Simulation summary

We ran CCSD(T)//ωB97X-D3(BJ) on the gas-phase dissociative electron attachment e⁻ + InF3(OMe2) → InF3⁻ + Me2O (remark: not checked against measurements) and found that its E_th (thermochemical, 0 K) is -1.20 eV.

When the gas-phase dissociative electron attachment e⁻ + Cu(nacnac)(N2) → Cu(N2)⁻ + nacnac (nacnac: N,N'-dimethyl-2,4-pentanediiminato) is calculated with ωB97M-V//ωB97X-D3(BJ) (remark: not checked against measurements), the E_th (thermochemical, 0 K) is 2.83 eV.

We ran CCSD(T)//ωB97X-D3(BJ) on the electron-induced dipolar dissociation of gaseous TaCl2Br3 into Cl⁻ and TaClBr3⁺ (remark: not checked against measurements) and found that its E_th (thermochemical, 0 K) is 6.92 eV.

We ran B2GP-PLYP-D3(BJ)//ωB97X-D3(BJ) on the gas-phase dissociative ionization e⁻ + TiH(iPr)3 → Ti(iPr)3 + H⁺ + 2 e⁻ (remark: not checked against measurements) and found that its E_th (thermochemical, 0 K) is 16.54 eV.

We ran PBE0-D3(BJ)//ωB97X-D3(BJ) on the gas-phase dissociative electron attachment e⁻ + YCl2(OtBu) → YCl2 + OtBu⁻ (remark: not checked against measurements) and found that its E_th (thermochemical, 0 K) is 3.32 eV.

We ran ωB97M-V//ωB97X-D3(BJ) on the gas-phase dissociative ionization e⁻ + CoH(cod) → CoH⁺ + cod + 2 e⁻ (cod: 1,5-cyclooctadiene) (remark: not checked against measurements; a ground state's spin is unsure) and found that its E_th (thermochemical, 0 K) is 9.55 eV.

When the gas-phase dissociative electron attachment e⁻ + YEt2(NH2) → YEt2 + NH2⁻ is calculated with PBE0-D3(BJ)//ωB97X-D3(BJ) (remark: not checked against measurements), the E_th (thermochemical, 0 K) is 3.58 eV.

When the gas-phase dissociative ionization e⁻ + LaCl3(OMe2) → LaCl2(OMe2)⁺ + Cl + 2 e⁻ is calculated with CCSD(T)//ωB97X-D3(BJ) (remark: not checked against measurements), the E_th (thermochemical, 0 K) is 10.59 eV.

We ran PBE0-D3(BJ)//ωB97X-D3(BJ) on the gas-phase dissociative ionization e⁻ + Hf(iPr)(NMe2)3 → Hf(iPr)(NMe2)2 + NMe2⁺ (rearranged) + 2 e⁻ (remark: not checked against measurements) and found that its E_th (thermochemical, 0 K) is 9.98 eV.

When the gas-phase ion-pair formation e⁻ + Ti(SiMe3)(OMe)3 → Ti(OMe)3⁺ + SiMe3⁻ + e⁻ is calculated with ωB97M-V//ωB97X-D3(BJ) (remark: not checked against measurements), the E_th (thermochemical, 0 K) is 7.83 eV.

When the gas-phase dissociative electron attachment e⁻ + Nb(O)H(OiPr)2 → NbO(OiPr)2 + H⁻ is calculated with ωB97M-V//ωB97X-D3(BJ) (remark: not checked against measurements), the E_th (thermochemical, 0 K) is 2.40 eV.

We ran CCSD(T)//ωB97X-D3(BJ) on the gas-phase ion-pair formation e⁻ + TiCl4(NH3) → TiCl3(NH3)⁺ + Cl⁻ + e⁻ (remark: not checked against measurements; some of this molecule's thresholds have a large triples correction) and found that its E_th (thermochemical, 0 K) is 7.05 eV.

We ran r2SCAN-D4//ωB97X-D3(BJ) on the gas-phase dissociative ionization e⁻ + MnCp(CO)2(N2) → Mn(CO)2(N2) + Cp⁺ + 2 e⁻ (remark: the double hybrid and the other functionals disagree) and found that its E_th (thermochemical, 0 K) is 12.61 eV.

We ran ωB97M-V//ωB97X-D3(BJ) on the gas-phase dissociative ionization e⁻ + Sc(NEtMe)2(OH) → Sc(NEtMe)(OH) + NEtMe⁺ (rearranged) + 2 e⁻ (remark: not checked against measurements) and found that its E_th (thermochemical, 0 K) is 8.90 eV.

When the gas-phase ion-pair formation e⁻ + VEt3(OH) → VEt2(OH)⁺ (rearranged) + C2H5⁻ + e⁻ is calculated with PBE0-D3(BJ)//ωB97X-D3(BJ) (remark: not checked against measurements), the E_th (thermochemical, 0 K) is 8.77 eV.

We ran CCSD(T)//ωB97X-D3(BJ) on the gas-phase reaction BF3(pyridine) + e⁻ → BF2(pyridine)⁺ + F⁻ + e⁻ (py: pyridine) (remark: not checked against measurements) and found that its E_th (thermochemical, 0 K) is 8.46 eV.

We ran CCSD(T)//ωB97X-D3(BJ) on the gas-phase dissociative ionization e⁻ + BMe2(CH2Ph) → BMe2⁺ + CH2Ph + 2 e⁻ (remark: not checked against measurements) and found that its E_th (thermochemical, 0 K) is 10.00 eV.

When the gas-phase dissociative electron attachment e⁻ + PPhCl2 → PCl2⁻ + Ph is calculated with CCSD(T)//ωB97X-D3(BJ) (remark: not checked against measurements), the E_th (thermochemical, 0 K) is 1.83 eV.

When the gas-phase dissociative ionization e⁻ + MoF5(SMe) → MoF5 + SMe⁺ (rearranged) + 2 e⁻ is calculated with PBE0-D3(BJ)//ωB97X-D3(BJ) (remark: not checked against measurements), the E_th (thermochemical, 0 K) is 9.33 eV.

We ran CCSD(T)//ωB97X-D3(BJ) on dissociative ionization of gas-phase TaCl3Br2 by electron impact to give TaCl3Br⁺ + Br + 2e⁻ (remark: not checked against measurements) and found that its E_th (thermochemical, 0 K) is 9.96 eV.

When the gas-phase DEA pathway of Mn(SiH3)(CO)5 with Mn(CO)5⁻ as the ionic fragment and SiH3 as the neutral fragment is calculated with ωB97M-V//ωB97X-D3(BJ) (remark: not checked against measurements; far from the other functionals; the double hybrid and the other functionals disagree), the E_th (thermochemical, 0 K) is 0.46 eV.

We ran ωB97M-V//ωB97X-D3(BJ) on the gas-phase ion-pair formation e⁻ + CuF(hfac) → Cu(hfac)⁺ + F⁻ + e⁻ (hfac: hexafluoroacetylacetonato) (remark: not checked against measurements) and found that its E_th (thermochemical, 0 K) is 9.21 eV.

We ran CCSD(T)//ωB97X-D3(BJ) on the gas-phase dissociative electron attachment e⁻ + GaBr3(NCMe) → GaBr3⁻ + MeCN (NCMe: acetonitrile) (remark: not checked against measurements) and found that its E_th (thermochemical, 0 K) is -1.14 eV.

When the gas-phase dissociative ionization e⁻ + Co(acac)(CO) → Co(CO)⁺ + acac + 2 e⁻ (acac: acetylacetonato) is calculated with r2SCAN-D4//ωB97X-D3(BJ) (remark: not checked against measurements), the E_th (thermochemical, 0 K) is 11.88 eV.

When the gas-phase dissociative electron attachment e⁻ + SnCl3(SMe) → SnCl3 + SMe⁻ is calculated with CCSD(T)//ωB97X-D3(BJ) (remark: not checked against measurements), the E_th (thermochemical, 0 K) is 1.01 eV.

When the gas-phase ion-pair formation e⁻ + Hf(allyl)(NMe2)3 → Hf(NMe2)3⁺ + allyl⁻ + e⁻ is calculated with ωB97M-V//ωB97X-D3(BJ) (remark: not checked against measurements), the E_th (thermochemical, 0 K) is 7.82 eV.

We ran CCSD(T)//ωB97X-D3(BJ) on the gas-phase dissociative ionization e⁻ + RhCp(OH2) → Rh(OH2) + Cp⁺ + 2 e⁻ (remark: not checked against measurements; a ground state's spin is unsure) and found that its E_th (thermochemical, 0 K) is 12.07 eV.

When the gas-phase dissociative ionization e⁻ + BCl2(dmae) → BCl2⁺ + dmae + 2 e⁻ (dmae: 2-dimethylaminoethoxo) is calculated with CCSD(T)//ωB97X-D3(BJ) (remark: not checked against measurements), the E_th (thermochemical, 0 K) is 13.86 eV.

We ran CCSD(T)//ωB97X-D3(BJ) on the gas-phase ion-pair formation e⁻ + SnMe3(NMe2) → SnMe2(NMe2)⁺ + CH3⁻ + e⁻ (remark: not checked against measurements) and found that its E_th (thermochemical, 0 K) is 8.76 eV.

When the gas-phase dissociative electron attachment e⁻ + Co(EtCp)H → CoH⁻ + EtCp is calculated with CCSD(T)//ωB97X-D3(BJ) (remark: not checked against measurements; a ground state's spin is unsure), the E_th (thermochemical, 0 K) is 3.01 eV.

When the gas-phase ion-pair formation e⁻ + SiF3(OSiMe3) → SiF2(OSiMe3)⁺ (rearranged) + F⁻ + e⁻ is calculated with CCSD(T)//ωB97X-D3(BJ) (remark: not checked against measurements), the E_th (thermochemical, 0 K) is 9.74 eV.

When the gas-phase dissociative ionization e⁻ + AsMe2(NEt2) → AsMe(NEt2)⁺ + CH3 + 2 e⁻ is calculated with PBE0-D3(BJ)//ωB97X-D3(BJ) (remark: not checked against measurements), the E_th (thermochemical, 0 K) is 8.73 eV.